{"formula": "4H-silicon carbide", "sg": "P63mc, hexagonal", "case": "Ti_Si–C_i complex, 4H polytype, charge +2, on the Si site with 4 C at 1.88 to 1.89 Å and the C site with 4 Si at 1.89 Å, atom: Ti with 6 C at 1.98 to 2.80 Å and 3 Si at 2.62 to 2.64 Å, part of the defect", "xc": "PBEsol ΔSCF on r2SCAN geometries", "remark": "such values missed their lab check, which had only other elements", "Ti 2p BE shift referenced to the titanium-on-silicon defect with charge 0 [eV]": 0.63}
{"formula": "ordered Hf0.5Zr0.5O2", "sg": "Pc, monoclinic", "case": "Mg_Hf–Ti_Hf complex, polar orthorhombic phase, Hf and Zr in alternate (001) planes, charge -2, atom: Ti with 7 O at 1.80 to 2.46 Å, part of the defect", "xc": "r2SCAN ΔSCF", "remark": "such values missed their lab check, which had only other elements", "Ti 2p BE shift referenced to the titanium-on-hafnium defect with charge 0 [eV]": -0.57, "initial-state Ti 2p binding-energy shift with respect to the Ti_Hf defect with charge 0 [eV]": -0.61, "final-state screening term in ΔE_B(Ti 2p) relative to Ti_Hf(q = 0) [eV]": 0.04}